First-principles data

| Formula | System | Functional | Remark | Core-level Mo 3d5/2 binding energy (from the Fermi level, calibrated to one measured line) [eV] | Core-level Mo 3d5/2 binding-energy shift (relative to the substrate's own line) [eV] |
|---|---|---|---|---|---|
| O(2×1)/Mo(110) with threefold-hollow adsorption at θ_O = 0.5 | surface Mo atom (bonded to 10 Mo, and to Cl of the adsorbate; 1.2 Å below the adsorbate-free surface's top heavy atom) beside reacted BCl3 (split into BCl2 (on Mo and O) and Cl (on Mo)), surface coverage 0.89 nm⁻² | PBEsol ΔSCF on r²SCAN+rVV10 geometries | its lab check passed, but had no case like this; other products may be lower | 227.64 | -0.26 |